Computed values

Formula, Symmetry, Case, Method, Remark, Result
amorphous InGaZnO4 of low density (5.53 g/cm³), -, "Zn atom (bonded to 4 O; 2.50 Å from the defect) at interstitial H (charge +1; as a hydroxyl; nearest metals Ga at 2.3 Å, Ga at 2.3 Å, Zn at 2.5 Å, In at 2.9 Å and In at 3.0 Å)", LAK on r2SCAN geometries, such values missed their lab check; a learned potential made the glass; includes a lasting rearrangement of the glass, ⁶⁷Zn NQCC (C_Q) 15.3 MHz
a-HfO2 (6.7 OH/nm²), -, "reaction MoCl5 → MoCl4* + Cl* at a full inhibitor layer of 3-hexyne (bound by hexyne + H* → C6H11*; 2.5 per nm²), 1.19 nm² of surface per supercell", optB88-vdW//r2SCAN+rVV10, not checked against measurements; an unconfirmed saddle; includes a rearrangement of the surface; one patch of a glass that a learned potential made, "transition-state energy relative to the separated reactants -0.01 eV; ΔE‡ shift of the TS level by the inhibitor (inhibited − uninhibited, best site on each) 2.36 eV"
"dried amorphous SiO2, with strained, exposed Si and 1.4 free OH per nm²", -, "F atom (bonded to Si of the surface; one of 2 alike) of reacted ClF3 (split into ClFO (with O from the slab, with no bond to the surface) and 2 × F (on Si)), coverage 0.69 per nm²", PBEsol ΔSCF on r2SCAN+rVV10 geometries, "not checked against measurements; one small patch, and a learned potential made the glass; the surface is metastable, as it has a lower form; other products may be lower", F 1s XPS chemical shift from gas-phase ClF3 (reference averaged over its chemically distinct F atoms bonded to Cl) -0.74 eV
"hydrogen interstitial defect in a-Ga-Zn-O, Ga/Zn = 1/1", -, "charge +1, hydroxyl O bonded to Ga at 1.89 and 1.92 Å, next O at 1.96 Å from H", DFT (r2SCAN), a learned potential made the glass; this method's wavenumbers just missed their lab check, harmonic ν(O-H) 3415 cm^-1; interatomic distance of the O–H bond 0.982 Å; net atomic charge of H from Bader analysis 0.62 e
amorphous In-Ga oxide (In:Ga = 1:1), -, "O atom (bonded to 2 In and 1 Ga; to 1 In and 2 Ga without the defect; 2.72 Å from the defect) at an O vacancy (charge +2; the missing O was bonded to 1 In and 2 Ga; nearest metals In at 2.1 Å, Ga at 2.2 Å, Ga at 2.3 Å, Ga at 2.7 Å and Ga at 3.2 Å)", DFT (r2SCAN), "not checked against measurements; a learned potential made the glass; includes a lasting rearrangement of the glass; without the cell's charged background, about 0.2 eV higher per unit of positive charge; with the core hole its sign may differ", "initial-state oxygen 1s core-electron binding energy minus its mean value in the film without defects 0.45 eV; O 1s binding energy shift without final-state effects, relative to the same atom in the absence of the defect 0.03 eV"
gaseous HfF2(OH)2, -, name: difluorodihydroxohafnium, ωB97X-D3(BJ), -, ZPVE 0.775 eV; minimum harmonic frequency ω_min 158 cm^-1; maximum harmonic wavenumber ν̃_max 4036 cm^-1
cyclo[C(CCHO)CCHCHCH]* → cyclo[C(CCH)CCHCHCH]* + O* on Rh(211), -, -, harmonic transition-state theory on r2SCAN+rVV10//rev-vdW-DF2, the same calculation in rev-vdW-DF2 missed its lab check on barriers; the slab's lower magnetic state isn't used, base-10 logarithm of the forward reaction rate constant in s⁻¹ at 200 °C -1.8; base-10 logarithm of the forward reaction rate constant in s⁻¹ at 300 °C 0.9; base-10 logarithm of the forward reaction rate constant in s⁻¹ at 400 °C 2.7; log10 of the reverse reaction rate per site in s⁻¹ at unit coverages and 300 °C -1.4
Mg-doped polar orthorhombic Hf0.5Zr0.5O2 (Pca2₁) with Mg on 6.25% of cation sites and charge-compensating vacancies on 3.12% of O sites, -, "(001) growth plane, +2% biaxial strain, disorder represented by a single quasi-random Hf15Zr15Mg2O62 supercell", DFT (PBEsol), not checked against measurements, "mean static relative permittivity at constant strain 26.4; static dielectric constant normal to the film at fixed strain 27.8; mean high-frequency relative permittivity 5.15; static k value along the long a-axis at fixed strain 22.3; constant-strain static dielectric constant, b-axis component 29.1; low-frequency dielectric constant along [001], the polar axis, at constant strain 27.8"
the reaction SiCl2F* → SiCl2* + F* on Si-terminated MnP-type RhSi(011) (axes b < a < c), -, -, harmonic transition-state theory on rev-vdW-DF2, this method missed its lab check on barriers, base-10 logarithm of the forward reaction rate constant in s⁻¹ at 200 °C 9.8; base-10 logarithm of the forward reaction rate constant in s⁻¹ at 300 °C 10.3; base-10 logarithm of the forward reaction rate constant in s⁻¹ at 400 °C 10.6; log10 of the reverse reaction rate per site in s⁻¹ at unit coverages and 300 °C 5.7
Si2ON2, Cmc21, interstitial H, DFT (r2SCAN), -, "nearest-neighbour distance d_NN of H (neighbour: N), charge +1 1.05 Å; nearest-neighbour distance d_NN of H (neighbour: Si), charge -1 1.53 Å"
NH2⁺ + GeH2 + 2e⁻ fragmentation channel of gas-phase GeH2(NH2) under electron impact, -, -, PBE0-D3(BJ)//ωB97X-D3(BJ), not checked against measurements, thermochemical reaction threshold ΔE(0 K) 13.69 eV
clean Ir(111), -, "C atom (bonded to 3 H and N; one of 6 alike) of intact adsorbed ZrCp(NMe2)3, surface coverage 0.98 nm⁻²", PBEsol ΔSCF on r2SCAN+rVV10 geometries, "not checked against measurements; at best metastable, as a reacted form is lower", C 1s core-level shift with respect to C bound to 3 H and N in gaseous ZrCp(NMe2)3 after adding the adsorbate-free surface's work function -0.04 eV